Compound & Space group & Theory & Magnetic moment per atom [Bohr magnetons per atom] \\
\hline
NaCaSnTaN4 & R3m & r2SCAN+rVV10 & 0.00 \\
CsInBi₂Sb₂ & No. 62 & r2SCAN & 0.00 \\
CdGa₂GeN₄ & No. 31 & r2SCAN+rVV10 & 0.00 \\
Sr₃Pd₂S & No. 65 & r2SCAN & 0.00 \\
RbInBr₂ & No. 62 & HSE06+D3 & 0.00 \\
Sc5MgOs4 & P4/m & r2SCAN & 0.00 \\
LiBe₅NOF₁₂ & No. 1 & HSE06+D3 & 0.00 \\
Li₃Ba₂NbN₄ & No. 15 & HSE06 & 0.00 \\